{"compound": "InAl4GaTe3Se3", "space_group": "Cm", "method": "HSE06+D3(BJ)", "remark": "doubtful: it includes the strain energy of another functional's geometry", "mixing energy relative to InGa5Te3Se3 and InAl5Te3Se3 in the Cm structure [meV per atom]": -2.021}